r2SCAN+rVV10//rev-vdW-DF2 predicts that N₂H₄* → 2 NH₂* on Ir(111) with 1.9 EtCp/nm² preadsorbed (slab cell with a surface area of 1.61 nm²) (remark: the same calculation in rev-vdW-DF2 missed its lab check on clean surfaces' barriers) has an intrinsic activation energy of the surface step, from the adsorbed reactant of 0.43 eV and a reverse barrier referenced to the products adsorbed separately of 1.59 eV.